DFT results

Ru(Me-amd)(CO) adsorbed on Ru(10-15), Me-amd: N,N'-dimethylacetamidinate
functional: rev-vdW-DF2
Ru-C bond length of the adsorbed species: 2.03 Å
C-O bond length of the adsorbed species: 1.19 Å